Computed values

With MACE-MPA-0 (machine-learned potential), we obtain for Nb<sub>7</sub>Sn [I4/mmm, #139] a frequency of the lowest Γ-point optical mode (negative values denote imaginary frequencies) of 104.7 cm⁻¹. With DFT (PBEsol), we obtain for In<sub>2</sub>N<sub>5</sub>Sc<sub>3</sub> [Immm, #71] (ε<sub>biax</sub> = -1.5% in the (100) plane) a frequency of the lowest Γ-point optical mode (negative values denote imaginary frequencies) of 113.5 cm⁻¹. Calculations on AlBeIrTi [F-43m, #216] with PET-OMat-S (machine-learned potential) yield a frequency of the lowest Γ-point optical mode (negative values denote imaginary frequencies) of 175.8 cm⁻¹. With r2SCAN meta-GGA, we obtain for Ag<sub>2</sub>NiSn [P4/nmm, #129] a frequency of the lowest Γ-point optical mode (negative values denote imaginary frequencies) of 69.99 cm⁻¹. Calculations on PbPt<sub>6</sub>Ta [P4/mmm, #123] with DFT (PBEsol) yield a frequency of the lowest Γ-point optical mode (negative values denote imaginary frequencies) of 39.42 cm⁻¹. Calculations on CoO<sub>2</sub>Rb [P6<sub>3</sub>/mmc, #194] with LDA+U yield a frequency of the lowest Γ-point optical mode (negative values denote imaginary frequencies) of 81.44 cm⁻¹. With PET-OMAD-S (machine-learned potential), we obtain for Ag3PS4 [P-43m] a frequency of the lowest Γ-point optical mode (negative values denote imaginary frequencies) of 38.47 cm⁻¹. With AM05, we obtain for tetragonal O<sub>3</sub>SnTi [P4mm, #99] a frequency of the lowest Γ-point optical mode (negative values denote imaginary frequencies) of 86.46 cm⁻¹.